DFT results

Task: estimate the DFT-PBE result for Na₂AuP (Cmcm).
Answer: calculated minimum direct band gap 0.351 eV

Task: estimate the GLLB-SC result for CsKH6SnO6 (R3) (+3% biaxial strain in the (0001) plane, other dimensions held).
Answer: calculated minimum direct band gap 6.992 eV